DFT results

Calculations on a defect pair of Al-site Ca and Al-site Zr in AlN (aluminum nitride) (charge -1, spin 1/2, about Cs symmetry, nucleus: Al with 4 N at 1.89 to 1.90 Å, 5.29 Å from the atom with the most spin) with DD-PBE0 on HSE06 geometries yield a ²⁷Al CQ of 2.06 MHz and a site spin magnetisation (Voronoi-cell integration) of 0.002 electrons. With HSE06, we obtain for an oxygen divacancy in theta-alumina (charge -1, spin 1/2, on the O site with 3 Al at a mean 1.83 Å and the O site with 3 Al at a mean 1.79 Å, about C1 symmetry, nucleus: Al with 3 O at 1.80 to 1.91 Å, 2.97 Å from the atom with the most spin) a ²⁷Al CQ of -9.47 MHz, an EFG asymmetry parameter η of 0.80, a site spin magnetisation (Voronoi-cell integration) of 0.117 electrons, a Ns↑ − Ns↓ in the atom's PAW sphere of 0.018 electrons, a l = 1 component of the spin population in the atom's PAW sphere of 0.019 electrons and a d-projected spin magnetization within the atom's PAW sphere of 0.005 electrons.